Crystal	Space group	Functional	Result
Ca4Si2O7F2	P21/c	r2SCAN	r.m.s. amplitude of vibration of oxygen parallel to the a axis at 298 K 0.097 Å; √⟨u_b²⟩ of O at 298 K 0.097 Å; √⟨u_c²⟩ of O at 298 K 0.110 Å; r.m.s. amplitude of vibration of fluorine parallel to the a axis at 298 K 0.099 Å; √⟨u_b²⟩ of F at 298 K 0.097 Å; √⟨u_c²⟩ of F at 298 K 0.092 Å
ZnNiF4	P-1	r²SCAN+U	r.m.s. amplitude of vibration of fluorine parallel to the a axis at 298 K 0.107 Å; √⟨u_b²⟩ of F at 298 K 0.105 Å; √⟨u_c²⟩ of F at 298 K 0.102 Å
ZrSi2	Cmcm	r2SCAN	r.m.s. amplitude of vibration of zirconium parallel to the a axis at 298 K 0.054 Å; √⟨u_b²⟩ of Zr at 298 K 0.057 Å; √⟨u_c²⟩ of Zr at 298 K 0.055 Å; r.m.s. amplitude of vibration of silicon parallel to the a axis at 298 K 0.069 Å; √⟨u_b²⟩ of Si at 298 K 0.076 Å; √⟨u_c²⟩ of Si at 298 K 0.065 Å
LaMnSbO6	P312	r²SCAN+U	√⟨u_c²⟩ of La at 298 K 0.064 Å; root-mean-square displacement of lanthanum perpendicular to the c axis at 298 K 0.084 Å; √⟨u_c²⟩ of Mn at 298 K 0.071 Å; root-mean-square displacement of manganese perpendicular to the c axis at 298 K 0.059 Å; √⟨u_c²⟩ of Sb at 298 K 0.068 Å; root-mean-square displacement of antimony perpendicular to the c axis at 298 K 0.058 Å
orthorhombic CaMoO3	-	r²SCAN+U	r.m.s. amplitude of vibration of calcium parallel to the a axis at 298 K 0.077 Å; √⟨u_b²⟩ of Ca at 298 K 0.088 Å; √⟨u_c²⟩ of Ca at 298 K 0.082 Å; r.m.s. amplitude of vibration of molybdenum parallel to the a axis at 298 K 0.051 Å; √⟨u_b²⟩ of Mo at 298 K 0.055 Å; √⟨u_c²⟩ of Mo at 298 K 0.054 Å
Mo2O5	Pmmn, #59	r²SCAN+U+rVV10	r.m.s. amplitude of vibration of molybdenum parallel to the a axis at 298 K 0.058 Å; √⟨u_b²⟩ of Mo at 298 K 0.058 Å; √⟨u_c²⟩ of Mo at 298 K 0.069 Å; r.m.s. amplitude of vibration of oxygen parallel to the a axis at 298 K 0.095 Å; √⟨u_b²⟩ of O at 298 K 0.087 Å; √⟨u_c²⟩ of O at 298 K 0.092 Å
InGaWO6	P-31c, #163	r2SCAN	√⟨u_c²⟩ of O at 298 K 0.077 Å; root-mean-square displacement of oxygen perpendicular to the c axis at 298 K 0.073 Å
CeMn(AsO4)2	I-4m2, #119	r²SCAN+U	√⟨u_c²⟩ of Ce at 298 K 0.062 Å; root-mean-square displacement of cerium perpendicular to the c axis at 298 K 0.071 Å; √⟨u_c²⟩ of Mn at 298 K 0.098 Å; root-mean-square displacement of manganese perpendicular to the c axis at 298 K 0.098 Å; √⟨u_c²⟩ of As at 298 K 0.063 Å; root-mean-square displacement of arsenic perpendicular to the c axis at 298 K 0.079 Å
3R-ZrCl2	R3m, #160	r²SCAN+rVV10	√⟨u_c²⟩ of Zr at 298 K 0.089 Å; root-mean-square displacement of zirconium perpendicular to the c axis at 298 K 0.070 Å; √⟨u_c²⟩ of Cl at 298 K 0.097 Å; root-mean-square displacement of chlorine perpendicular to the c axis at 298 K 0.088 Å
Cu2MnCr3Se8	R-3m	r2SCAN	√⟨u_c²⟩ of Se at 298 K 0.087 Å; root-mean-square displacement of selenium perpendicular to the c axis at 298 K 0.086 Å
AgCuPtO4	C2/m, #12	r2SCAN	r.m.s. amplitude of vibration of platinum parallel to the a axis at 298 K 0.068 Å; √⟨u_b²⟩ of Pt at 298 K 0.056 Å; √⟨u_c²⟩ of Pt at 298 K 0.070 Å; r.m.s. amplitude of vibration of oxygen parallel to the a axis at 298 K 0.088 Å; √⟨u_b²⟩ of O at 298 K 0.078 Å; √⟨u_c²⟩ of O at 298 K 0.085 Å
Na4BaCl6	Cmcm, #63	r²SCAN+rVV10	r.m.s. amplitude of vibration of sodium parallel to the a axis at 298 K 0.146 Å; √⟨u_b²⟩ of Na at 298 K 0.144 Å; √⟨u_c²⟩ of Na at 298 K 0.137 Å; r.m.s. amplitude of vibration of barium parallel to the a axis at 298 K 0.097 Å; √⟨u_b²⟩ of Ba at 298 K 0.147 Å; √⟨u_c²⟩ of Ba at 298 K 0.142 Å
SrRhF6	P-1	r2SCAN	r.m.s. amplitude of vibration of strontium parallel to the a axis at 298 K 0.104 Å; √⟨u_b²⟩ of Sr at 298 K 0.114 Å; √⟨u_c²⟩ of Sr at 298 K 0.114 Å; r.m.s. amplitude of vibration of rhodium parallel to the a axis at 298 K 0.082 Å; √⟨u_b²⟩ of Rh at 298 K 0.085 Å; √⟨u_c²⟩ of Rh at 298 K 0.087 Å
SrMgCr(PO4)2	P-1	r²SCAN+U	r.m.s. amplitude of vibration of strontium parallel to the a axis at 298 K 0.108 Å; √⟨u_b²⟩ of Sr at 298 K 0.084 Å; √⟨u_c²⟩ of Sr at 298 K 0.083 Å; r.m.s. amplitude of vibration of magnesium parallel to the a axis at 298 K 0.083 Å; √⟨u_b²⟩ of Mg at 298 K 0.092 Å; √⟨u_c²⟩ of Mg at 298 K 0.105 Å
Lu2Si2O7	P21/c, #14	r2SCAN	r.m.s. amplitude of vibration of lutetium parallel to the a axis at 298 K 0.073 Å; √⟨u_b²⟩ of Lu at 298 K 0.061 Å; √⟨u_c²⟩ of Lu at 298 K 0.063 Å; r.m.s. amplitude of vibration of silicon parallel to the a axis at 298 K 0.059 Å; √⟨u_b²⟩ of Si at 298 K 0.061 Å; √⟨u_c²⟩ of Si at 298 K 0.064 Å
CdGeAsP	Cc, #9	r2SCAN	r.m.s. amplitude of vibration of arsenic parallel to the a axis at 298 K 0.095 Å; √⟨u_b²⟩ of As at 298 K 0.093 Å; √⟨u_c²⟩ of As at 298 K 0.106 Å; r.m.s. amplitude of vibration of phosphorus parallel to the a axis at 298 K 0.095 Å; √⟨u_b²⟩ of P at 298 K 0.094 Å; √⟨u_c²⟩ of P at 298 K 0.092 Å
DyCuCd	P-62m	r2SCAN	√⟨u_c²⟩ of Dy at 298 K 0.094 Å; root-mean-square displacement of dysprosium perpendicular to the c axis at 298 K 0.095 Å; √⟨u_c²⟩ of Cu at 298 K 0.107 Å; root-mean-square displacement of copper perpendicular to the c axis at 298 K 0.101 Å; √⟨u_c²⟩ of Cd at 298 K 0.106 Å; root-mean-square displacement of cadmium perpendicular to the c axis at 298 K 0.094 Å
La5V2O12	C2, #5	r²SCAN+U	r.m.s. amplitude of vibration of oxygen parallel to the a axis at 298 K 0.084 Å; √⟨u_b²⟩ of O at 298 K 0.091 Å; √⟨u_c²⟩ of O at 298 K 0.094 Å
Ca2LaRuO6	P-1, #2	r2SCAN	r.m.s. amplitude of vibration of ruthenium parallel to the a axis at 298 K 0.058 Å; √⟨u_b²⟩ of Ru at 298 K 0.057 Å; √⟨u_c²⟩ of Ru at 298 K 0.060 Å; r.m.s. amplitude of vibration of oxygen parallel to the a axis at 298 K 0.090 Å; √⟨u_b²⟩ of O at 298 K 0.089 Å; √⟨u_c²⟩ of O at 298 K 0.096 Å
TlGdTe2	R-3m, #166	r²SCAN+rVV10	√⟨u_c²⟩ of Tl at 298 K 0.150 Å; root-mean-square displacement of thallium perpendicular to the c axis at 298 K 0.157 Å; √⟨u_c²⟩ of Gd at 298 K 0.118 Å; root-mean-square displacement of gadolinium perpendicular to the c axis at 298 K 0.097 Å; √⟨u_c²⟩ of Te at 298 K 0.110 Å; root-mean-square displacement of tellurium perpendicular to the c axis at 298 K 0.105 Å
Rb2Tl2PdO6	C2/m, #12	r2SCAN	r.m.s. amplitude of vibration of rubidium parallel to the a axis at 298 K 0.134 Å; √⟨u_b²⟩ of Rb at 298 K 0.144 Å; √⟨u_c²⟩ of Rb at 298 K 0.109 Å; r.m.s. amplitude of vibration of thallium parallel to the a axis at 298 K 0.072 Å; √⟨u_b²⟩ of Tl at 298 K 0.071 Å; √⟨u_c²⟩ of Tl at 298 K 0.103 Å
La2WO6	Pmn21, #31	r2SCAN	r.m.s. amplitude of vibration of lanthanum parallel to the a axis at 298 K 0.074 Å; √⟨u_b²⟩ of La at 298 K 0.085 Å; √⟨u_c²⟩ of La at 298 K 0.080 Å; r.m.s. amplitude of vibration of tungsten parallel to the a axis at 298 K 0.066 Å; √⟨u_b²⟩ of W at 298 K 0.072 Å; √⟨u_c²⟩ of W at 298 K 0.064 Å
Cs2CoSiO4	Cmc21	r²SCAN+U	r.m.s. amplitude of vibration of silicon parallel to the a axis at 298 K 0.087 Å; √⟨u_b²⟩ of Si at 298 K 0.121 Å; √⟨u_c²⟩ of Si at 298 K 0.101 Å; r.m.s. amplitude of vibration of oxygen parallel to the a axis at 298 K 0.120 Å; √⟨u_b²⟩ of O at 298 K 0.146 Å; √⟨u_c²⟩ of O at 298 K 0.126 Å
ZrTiS4	C2/m	r²SCAN+rVV10	r.m.s. amplitude of vibration of sulfur parallel to the a axis at 298 K 0.092 Å; √⟨u_b²⟩ of S at 298 K 0.084 Å; √⟨u_c²⟩ of S at 298 K 0.092 Å
RbNdP4O12	C2/c, #15	r2SCAN	r.m.s. amplitude of vibration of rubidium parallel to the a axis at 298 K 0.225 Å; √⟨u_b²⟩ of Rb at 298 K 0.123 Å; √⟨u_c²⟩ of Rb at 298 K 0.131 Å; r.m.s. amplitude of vibration of neodymium parallel to the a axis at 298 K 0.075 Å; √⟨u_b²⟩ of Nd at 298 K 0.082 Å; √⟨u_c²⟩ of Nd at 298 K 0.076 Å
KNaS2O7	P-1, #2	r2SCAN	r.m.s. amplitude of vibration of potassium parallel to the a axis at 298 K 0.192 Å; √⟨u_b²⟩ of K at 298 K 0.148 Å; √⟨u_c²⟩ of K at 298 K 0.150 Å; r.m.s. amplitude of vibration of sodium parallel to the a axis at 298 K 0.124 Å; √⟨u_b²⟩ of Na at 298 K 0.208 Å; √⟨u_c²⟩ of Na at 298 K 0.147 Å
K2PdS2	Immm, #71	r2SCAN	r.m.s. amplitude of vibration of sulfur parallel to the a axis at 298 K 0.095 Å; √⟨u_b²⟩ of S at 298 K 0.099 Å; √⟨u_c²⟩ of S at 298 K 0.134 Å
CaH4C4O6	C2221, #20	r2SCAN	r.m.s. amplitude of vibration of calcium parallel to the a axis at 298 K 0.095 Å; √⟨u_b²⟩ of Ca at 298 K 0.092 Å; √⟨u_c²⟩ of Ca at 298 K 0.103 Å; r.m.s. amplitude of vibration of hydrogen parallel to the a axis at 298 K 0.159 Å; √⟨u_b²⟩ of H at 298 K 0.141 Å; √⟨u_c²⟩ of H at 298 K 0.175 Å
perovskite YGaO3	Pnma	r2SCAN	r.m.s. amplitude of vibration of yttrium parallel to the a axis at 298 K 0.062 Å; √⟨u_b²⟩ of Y at 298 K 0.068 Å; √⟨u_c²⟩ of Y at 298 K 0.067 Å; r.m.s. amplitude of vibration of gallium parallel to the a axis at 298 K 0.061 Å; √⟨u_b²⟩ of Ga at 298 K 0.058 Å; √⟨u_c²⟩ of Ga at 298 K 0.060 Å
Ba6Ni5O15	R32, #155	r²SCAN+U	√⟨u_c²⟩ of Ba at 298 K 0.090 Å; root-mean-square displacement of barium perpendicular to the c axis at 298 K 0.081 Å; √⟨u_c²⟩ of Ni at 298 K 0.071 Å; root-mean-square displacement of nickel perpendicular to the c axis at 298 K 0.070 Å; √⟨u_c²⟩ of O at 298 K 0.085 Å; root-mean-square displacement of oxygen perpendicular to the c axis at 298 K 0.089 Å
CuMgP4O12	C2/c, #15	r2SCAN	r.m.s. amplitude of vibration of phosphorus parallel to the a axis at 298 K 0.075 Å; √⟨u_b²⟩ of P at 298 K 0.071 Å; √⟨u_c²⟩ of P at 298 K 0.081 Å; r.m.s. amplitude of vibration of oxygen parallel to the a axis at 298 K 0.101 Å; √⟨u_b²⟩ of O at 298 K 0.102 Å; √⟨u_c²⟩ of O at 298 K 0.104 Å
Sc2GeS4	Pnma	r2SCAN	r.m.s. amplitude of vibration of scandium parallel to the a axis at 298 K 0.122 Å; √⟨u_b²⟩ of Sc at 298 K 0.091 Å; √⟨u_c²⟩ of Sc at 298 K 0.100 Å; r.m.s. amplitude of vibration of germanium parallel to the a axis at 298 K 0.135 Å; √⟨u_b²⟩ of Ge at 298 K 0.203 Å; √⟨u_c²⟩ of Ge at 298 K 0.156 Å